| Compound | System | Functional | Remark | Core-level Ti 2p3/2 binding energy (from the vacuum level of the adsorbate-free surface, calibrated to one measured line) [eV] |
|---|---|---|---|---|
| hydroxylated (001) surface of anatase TiO₂ with 4.7 terminal OH groups per nm² | surface Ti atom (bonded to 5 O, and to N of the adsorbate; 1.5 Å below the adsorbate-free surface's top heavy atom) beside intact adsorbed imidazole, surface coverage 0.78 nm⁻² | PBEsol ΔSCF on r2SCAN+rVV10 geometries | the real surface's full reconstruction is left out; its calibration, in a metal, may not carry over; less sure for a transition metal in a compound | 463.05 |